First-principles data

r2SCAN+rVV10 run on BPSG (Si28B6P4O75 model, Si:B:P = 14:3:2), reaction P=O + HCl → P(Cl)-OH of one molecule with one P=O bond, at one 1.45 Å bond picked for a low transition state, with the attacked P bonded to 4 O, and the double bond's O to 1 P (remark: this method missed its lab check on reaction energies; the glass is a bond-switching model) finished: energy of reaction from the separated gas molecule and glass, negative when energetically favored = 0.29 eV